Calculated properties

[r²SCAN+D3(BJ)+SOC] Y3Cd2Ag (P4/mmm): heat of formation = -0.39 eV/atom
[r²SCAN+rVV10] Ni2SnO4 (Fd-3m) (remark: not the ground state): heat of formation = -1.45 eV/atom